First-principles data

rev-vdW-DF2 predicts that ordered MoS₀.₅Se₁.₅ (Cm, No. 8) has a volume of 19.8 Å³/atom.